Compound, Case, Theory, Remark, Result
interstitial hydrogen close to the interface of a-HfO2 on 1L WSe2, "0.3 Å into the monolayer WSe2 from interface 2, bonded to 1 O at charge +1, bonded to 1 Se at charge -1", TASK, one site in one model; one charge is only metastable; includes a wider rearrangement of the stack; the defect moves or rebonds away from this site; its depth differs with its charge; the same calculation in HSE06 missed its lab check, defect level (+1/-1) above the valence band edge of monolayer WSe2 2.36 eV
Se vacancy with added 2 H near the interface of amorphous Al2O3 on monolayer WSe2, 1.6 Å into the monolayer WSe2 from interface 1, HSE06+D3(BJ), one site in one model; one charge is only metastable; includes a wider rearrangement of the stack; this method missed its lab check, defect level (-2/-3) above the valence band edge of monolayer WSe2 2.08 eV